* (0001) surface of β-Si<sub>3</sub>N<sub>4</sub> terminated by NH<sub>2</sub> (6.0 nm⁻²) and NH (6.0 nm⁻²), etch step (*N)TiF3 + HCl(g) → *NH + TiClF3(g) (HCl breaking the last Ti-N back bond; once the site has reacted with 2 HF; Ti in place of the reacting Si atom; the site also has a dative bond to *NH; the site also has a dative bond to *NH2), 1.50 nm² cell: transition-state theory on r²SCAN+rVV10 (remark: this method missed its lab check on barriers; a higher saddle may lie on the way; a lower path may exist; the reference surface relaxed to a lower form) log10 of the rate of crossing the barrier in s⁻¹ (from the gas at 1 Torr, per free site, 250 °C) -26.0, log10 of the rate of crossing the barrier in s⁻¹ (from the gas at 1 Torr, per free site, 600 °C) -14.4